First-principles data

TaCo (Cmcm) by HSE06 => E_form 0.02 eV atom⁻¹
AgAu2Cu9 (P-3m1, trigonal) by MACE-MPA-0 (machine-learned potential) => lowest zone-center optical phonon frequency (negative if imaginary) 63.91 1/cm
NiBiIn4 (P4/mmm) by LDA => mean atomic volume 24.0 Å³/atom
In2Al2P3Sb (Cm, monoclinic), in the In2Al2As3Sb lattice by HSE06 => theoretical min. direct gap 1.107 eV
Y3B2 (R-3m, rhombohedral), in the Y3C2 lattice by HSEsol => theoretical band gap 0.00 eV
CsInBr2 (R-3m, rhombohedral), biaxially strained by +2.25% in the (0001) plane by LAK => total energy per atom referenced to zero strain 2.070 meV per atom, ⟨σ∥⟩ (tension positive) 0.328 GPa
AgCu5 (P4/mmm, tetragonal) by SCAN+rVV10 => E_form 0.06 eV atom⁻¹
Ba3SnS4O (R3m) by PBEsol => lowest zone-center optical phonon frequency (negative if imaginary) 43.20 1/cm, average high-frequency dielectric constant 5.137, zero-frequency electronic refractive index (directional average) 2.266, birefringence Δn (ne − no) -0.229
Pb2CaAsBr2Cl (P4/mmm, tetragonal), in the Pb2CaSbBr2Cl lattice by HSE06 => lowest zone-center optical phonon frequency (negative if imaginary) -105.5 1/cm
rhombohedral KNbO3 (R3m) by r2SCAN => theoretical min. direct gap 3.656 eV
CdIn2SnO6 (R3, rhombohedral) by LDA => mean atomic volume 12.6 Å³/atom
Ba4ZnCuO6 (C2/m, monoclinic) by SevenNet-l3i5 (machine-learned potential) => lowest zone-center optical phonon frequency (negative if imaginary) 74.64 1/cm
Mg2SnGeN4 (Pmn2_1, orthorhombic), [100] axis strained uniaxially by -1.5% by r2SCAN => maximum distance from Ge to its first-shell neighbors 1.874 angstrom, mean strain normal to the load axis 0.361 %
Cd3Zn2Se2Te3 (R3m, rhombohedral), biaxially strained by -0.75% in the (0001) plane by HSE06 => a-axis length 4.369 angstrom, lattice parameter c 54.28 angstrom, density 5.601 g/cm^3, ⟨dNN⟩ 2.635 angstrom, minimum distance from Se to its nearest neighbors 2.467 angstrom, maximum distance from Se to its first-shell neighbors 2.673 angstrom
NbMo2In9 (Fmmm, orthorhombic) by WC (remark: doubtful: it includes the strain energy of another functional's geometry) => E_form 0.21 eV atom⁻¹
RbAuH2I4 (I222) by optB88-vdW => lowest zone-center optical phonon frequency (negative if imaginary) -39.42 1/cm
CdInAsTe (R3m) by PBEsol => compression modulus 47 GPa
rock-salt ZrN (Fm-3m), +1.6% biaxial strain in the (110) plane, other dimensions held by OFR2 => DOS within ~0.2 eV of EF 0.343 states/eV per atom, mean magnitude of the group velocity on the Fermi surface 9.834 10⁵ m/s, total energy per atom referenced to zero strain 10.80 meV per atom, ⟨σ∥⟩ (tension positive) 9.225 GPa
CuInSb (P3m1) by HSEsol+SOC => theoretical band gap 0.00 eV
Ga3Al2N4Sb (R3m, rhombohedral) by r2SCAN => density 5.170 g/cm^3, ⟨dNN⟩ 1.993 angstrom, a-axis length 3.134 angstrom, lattice parameter c 49.95 angstrom, mean distance between the antimony site and the 4 closest atoms 3.025 angstrom
Mg3CdO4 (Pmm2, orthorhombic) by TASK => directionally averaged hole effective mass (harmonic mean) 1.008 m_0
GaAlAs2 (C2/m, monoclinic) by r2SCAN => mean distance between the arsenic site and the 4 closest atoms 2.469 angstrom
Ca2FeO3 (Immm) by PBEsol+SOC (remark: not the ground state) => magnetic moment per atom 0.00 Bohr magnetons per atom
CsKH2 (R3m, rhombohedral) by SevenNet-0 (machine-learned potential) => GH 6.70 GPa, Hill-averaged Young's modulus 17.16 GPa, elastic constant C11 21.76 GPa, elastic constant C12 8.15 GPa, elastic constant C13 6.07 GPa, elastic constant C33 34.34 GPa
LaAgZnAl2 (Imm2, orthorhombic) by AM05 => mean atomic volume 20.2 Å³/atom
K2SnCl6 (P-3m1) by r2SCAN => highest Γ-point phonon frequency of the simulation cell 311.1 1/cm
HfNiBi (F-43m) by r2SCAN => a-axis length 6.214 angstrom, density 12.35 g/cm^3, ⟨dNN⟩ 2.691 angstrom, minimum distance from Ni to its nearest neighbors 2.691 angstrom, maximum distance from Ni to its first-shell neighbors 2.691 angstrom
SrO (P6_3/mmc, hexagonal), in the BaO lattice by HSE06 => theoretical min. direct gap 3.269 eV [expt.: unstrained SrO (NaCl type, Fm-3m): smallest direct gap = 5.79 eV (single crystal, 2 K, direct gap at X point)]
SiGe7 (I-42m, tetragonal) by r2SCAN => lowest zone-center optical phonon frequency (negative if imaginary) 87.86 1/cm, lattice thermal conductivity at 300 K, averaged over x, y and z 45.38 W/m-K, κph(300 K) perpendicular to the c axis 46.02 W/m-K, c-axis lattice thermal conductivity at 300 K 44.10 W/m-K, average lattice thermal conductivity of the isotopically pure crystal at 300 K 51.23 W/m-K
3R-TaS2, biaxially strained by -1% in the (0001) plane by rev-vdW-DF2 => lowest zone-center optical phonon frequency (negative if imaginary) 231.3 1/cm
Cs3AgTe (P6_3/m, hexagonal), [0001] axis strained uniaxially by -0.5% by HSE06 => total energy per atom referenced to zero strain 0.092 meV per atom, uniaxial normal stress (compression negative) -0.122 GPa
Mg2PdAg (P4/mmm) by OFR2 => E_form -0.44 eV atom⁻¹